rev-vdW-DF2 run on Hf3Ge2 (space group P4/mbm), Bi-on-Hf substitution (4-fold site), substituted fraction x = 1/18 finished: density of electronic states g(E) within roughly 0.4 eV on either side of the Fermi level = 0.580 states/eV per atom